Compound & Symmetry & Method & Remark & Formation energy [eV per atom] \\
\hline
Ba$_{2}$SrS$_{3}$ & No. 164 & SCAN & doubtful: it includes the strain energy of another functional's geometry & -2.44 \\
Na$_{2}$BeGeSe$_{4}$ & No. 82 & vdW-DF3-opt2 & - & -0.79 \\
Zn$_{2}$HfSnO$_{6}$ & No. 14 & r²SCAN & - & -2.32 \\
Y6N5F & C2/m & HSE06 & doubtful: it includes the strain energy of another functional's geometry & -1.99 \\
FePd$_{6}$Zn$_{5}$ & No. 12 & PET-OMat-S (machine-learned potential) & - & -0.47 \\
Cr$_{12}$GaSn$_{2}$ & No. 87 & HSE06 & - & 0.95 \\
Ta$_{4}$GaB & No. 124 & PBEsol & - & -0.46 \\
Sr2InNbO6 & P21/c & r2SCAN+D3(BJ)-ATM & doubtful: it includes the strain energy of another functional's geometry & -2.94 \\
Cu$_{2}$VSe$_{2}$S$_{2}$ & No. 35 & rev-vdW-DF2 & - & -0.48 \\
VCr$_{3}$Pt$_{12}$ & No. 229 & LDA & - & -0.27 \\
La$_{2}$TaNbO$_{8}$ & No. 8 & MACE-MPA-0+D3(BJ) (machine-learned potential) & - & -3.37 \\
Ti$_{3}$AgTe$_{6}$ & No. 148 & r²SCAN & doubtful: it includes the strain energy of another functional's geometry & -0.70 \\